{"compound": "Fe₆BSiGe", "space_group": "P6̄, hexagonal", "method": "PBEsol", "bulk modulus B0 [GPa]": 212}
{"compound": "Ir₆Zr₂B", "space_group": "P4/mmm, tetragonal", "system": "W replacing Zr (W_Zr), 1 in 8", "method": "HISS", "electronic density of states near the Fermi level (within about 0.4 eV) [states/eV per atom]": 0.271}
{"compound": "LuGaB2O6", "space_group": "R-3", "system": "N substituting for O, 16.7% N", "method": "PBEsol", "total spin magnetic moment of the cell [μB]": 1, "max. atomic spin moment ms [μB]": 0.460}
{"compound": "hexagonal ZrO", "space_group": "P6̄2m, hexagonal", "method": "r²SCAN-L", "electronic density of states near the Fermi level (within about 0.2 eV) [states/eV per atom]": 0.032}